Compound & Symmetry & Theory & Result \\
\hline
Ni$_2$PrSi$_3$ & P6/mmm & PET-OMat-S (machine-learned potential) & elastic constant C44 60.10 GPa \\
TaBiSr$_2$O$_6$ & Amm2 & SevenNet-0 (machine-learned potential) & volume 17.5 Å³ per atom \\
NiMnFe$_2$ & R-3m & SevenNet-0 (machine-learned potential) & volume 11.0 Å³ per atom \\
MoTiN$_2$ & Cc & PBE & theoretical band gap 0.00 eV \\